Simulation summary

Q: What does transition-state theory on r2SCAN+rVV10 (no better than guessing on published processes) give for the initial uptake of tris(dimethylamino)silane with no inhibitor on bare W(110) vs. a-SiO2 (4.1 OH/nm²) (precursor gas at 10 Pa) (remark: this method missed its lab check on sticking probabilities; first steps on ideal surfaces, not a film's selectivity; one patch of a glass that a learned potential made; the slab has a lower form; this approach missed its lab check on selectivity; uptake on W(110) may be too high)?
A: The orders of magnitude by which uptake on W(110) is faster than on SiO2 at 150 °C is 1.7, the orders of magnitude by which uptake on W(110) is faster than on SiO2 at 250 °C is 2.8 and the orders of magnitude by which uptake on W(110) is faster than on SiO2 at 350 °C is 3.5.